Task: estimate the BEEF-vdW on rev-vdW-DF2 geometries result for an ordered monolayer of the phosphonic acid C12H27O3P (R-PO(OH)2 → RPO3H* + H*, R = dodecyl, H* on a surface anion) on bare AlN(10-10) (2.59 molecules per nm², 2 per cell) (remark: not checked against measurements; protons moved, so the layer isn't quite the equation's product).
Answer: grafting energy per molecule from the vapour onto the ungrafted surface (favourable when negative) -6.93 eV

Q: What does optB88-vdW on rev-vdW-DF2 geometries give for an ordered monolayer of the phosphonic acid C8H19O3P (R-PO(OH)2 → RPO3* + H2, R = octyl) on bare Ta(110) (3.72 molecules per nm², 2 per cell) (remark: not checked against measurements)?
A: The grafting energy per molecule from the vapour onto the ungrafted surface (favourable when negative) is -5.00 eV.

Q: What does optB88-vdW on rev-vdW-DF2 geometries give for an ordered monolayer of the carboxylic acid C13H23F3O2 (R-COOH → RCOO* + H*, R = 12,12,12-trifluorododecyl, H* on a surface anion) on bare monoclinic ZrO2(-111) (4.51 molecules per nm², 2 per cell) (remark: not checked against measurements)?
A: The grafting energy per molecule from the vapour onto the ungrafted surface (favourable when negative) is -3.20 eV.

Q: What does optB88-vdW on rev-vdW-DF2 geometries give for an ordered monolayer of the carboxylic acid C12H22O2 (R-COOH → RCOO* + ½ H2, R = undec-10-enyl) on bare RuAl(110) (3.99 molecules per nm², 1 per cell) (remark: not checked against measurements; r2SCAN+rVV10's magnetism here may be an artefact)?
A: The grafting energy per molecule from the vapour onto the ungrafted surface (favourable when negative) is -2.64 eV.